Simulation summary

crystal & symmetry & system & theory & remark & result & measured \\
\hline
Al2PAs & R3m & - & DFT-PBEsol & - & orientationally averaged effective hole mass (harmonic average) 0.277 m_0 & - \\
TeF$_4$ & P2$_1$2$_1$2$_1$ & - & PBEsol+D3(BJ) & - & orientationally averaged effective hole mass (harmonic average) 0.690 m_0 & - \\
Na2AgBi3S6 & C2/m & +0.5% biaxial strain in the (001) plane & DFT (r2SCAN) & - & orientationally averaged effective hole mass (harmonic average) 0.513 m_0 & - \\
YTaO$_4$ & P$\bar{4}$m2 & - & DFT-PBE & - & orientationally averaged effective hole mass (harmonic average) 1.413 m_0 & - \\
ScInAlN$_3$ & Cm & Cm ordering, 29% unlike pairs & DFT (LDA) & - & orientationally averaged effective hole mass (harmonic average) 0.619 m_0; configurational energy (Cc ordering taken as zero) -2.965 meV/atom & - \\
HfTiBr$_8$ & P2 & - & DFT-PBE & doubtful & orientationally averaged effective hole mass (harmonic average) 1.334 m_0 & - \\
ordered Ba$_{0.5}$Sr$_{0.5}$HfO$_{3}$ & P4/mmm, tetragonal & uniaxial [001] strain of +0.5% & SCAN & doubtful & orientationally averaged effective hole mass (harmonic average) 1.265 m_0 & - \\
LaBi$_2$FeO$_6$ & R3 & - & LAK & doubtful & orientationally averaged effective hole mass (harmonic average) 1.875 m_0 & - \\
Al$_2$GaInN$_4$ & Pm, monoclinic & - & SCAN & - & orientationally averaged effective hole mass (harmonic average) 0.606 m_0 & - \\
ordered In$_{0.25}$Ga$_{0.25}$Al$_{0.5}$As$_{0.25}$P$_{0.5}$Sb$_{0.25}$ & Pm, monoclinic & [001]–[010] shear strain: +0.75% & MS2 & - & orientationally averaged effective hole mass (harmonic average) 0.230 m_0 & - \\
WTeMoO$_9$ & P2/m & - & revTPSS & doubtful: the gap is so narrow that the bands may be inverted & orientationally averaged effective hole mass (harmonic average) 1.731 m_0 & - \\
ZnGa$_6$SiN$_8$ & Pm & - & DFT-PBEsol & - & orientationally averaged effective hole mass (harmonic average) 0.818 m_0 & - \\
In$_2$TeSe & P3m1 & - & DFT (r2SCAN) & - & orientationally averaged effective hole mass (harmonic average) 0.170 m_0 & - \\
In$_3$GaSe$_2$S$_2$ & P3m1 & (0001) biaxial strain, ε = +3% & DFT (LDA) & doubtful: the gap is so narrow that the bands may be inverted & orientationally averaged effective hole mass (harmonic average) 0.223 m_0 & - \\
Ga$_2$ScBN$_4$ & Pm & - & DFT (r2SCAN) & doubtful & orientationally averaged effective hole mass (harmonic average) 0.801 m_0 & - \\
W$_3$MoS$_6$Se$_2$ & P3m1 & -1.5% [11$\bar{2}$0] uniaxial strain & PBE+D3(BJ) & - & orientationally averaged effective hole mass (harmonic average) 0.751 m_0; strain energy 3.135 meV/atom; uniaxial normal stress (compression negative) -3.607 GPa & - \\
W$_4$S$_7$Te & Cm & [100] axis strained by +1.6%, remaining dimensions unchanged & PBE+D3(BJ) & - & orientationally averaged effective hole mass (harmonic average) 0.728 m_0; strain energy 3.136 meV/atom; uniaxial normal stress (compression negative) 3.489 GPa & - \\
SnO$_2$ & - & 2D slab, in-plane uniaxial ε = +2%, ⊥ shortest lattice translation & rSCAN & doubtful & orientationally averaged effective hole mass (harmonic average) 3.528 m_0 & - \\
In$_2$Ga$_2$SSe$_3$ & P3m1 & +2.4% equibiaxial strain in (0001), other strain components zero & PBE+D3(BJ) & - & orientationally averaged effective hole mass (harmonic average) 0.331 m_0; strain energy 8.261 meV/atom; average in-plane stress (tensile positive) 2.105 GPa & - \\
bronze-phase TiO$_2$ & - & (010) biaxial strain, ε = +2.4% & GFN1-xTB (tight binding) & - & orientationally averaged effective hole mass (harmonic average) 2.733 m_0; strain energy 8.233 meV/atom; average in-plane stress (tensile positive) 4.896 GPa & unstrained TiO2 (anatase, I41/amd): hole mass 0.8 m_e (298 K) \\
Ge$_2$N$_2$O & Cmc2$_1$ & (001) biaxial strain, ε = +3% & DFT-PBE & doubtful & orientationally averaged effective hole mass (harmonic average) 2.654 m_0; strain energy 15.04 meV/atom & - \\
TiBr$_4$ & C2/c & (001) biaxial strain, ε = +1.2% & r2SCAN+D3(BJ) & doubtful & orientationally averaged effective hole mass (harmonic average) 1.040 m_0 & - \\
Ba2HfPbO6 & P4/mmm & - & revPBE & doubtful & orientationally averaged effective hole mass (harmonic average) 1.488 m_0 & - \\
Ba4PbSn5O15 & P4/mmm & +6.75% shear strain between [100] and [001] & DFT (r2SCAN) & doubtful & orientationally averaged effective hole mass (harmonic average) 1.061 m_0 & - \\